First-principles data

V_O defect in the interface region of a-ZrO2 on a-Al2O3, distance to interface 1 = 3.0 Å, in a-Al2O3, Al coordination number 3 by HSE06 (remark: one site in one model; shallow levels aren't counted; a lower structure may be missing) => stable charge state at the a-ZrO2 VBM 2 e, stable defect charge for the Fermi level at the bottom of the conduction band of amorphous ZrO2 0.00 e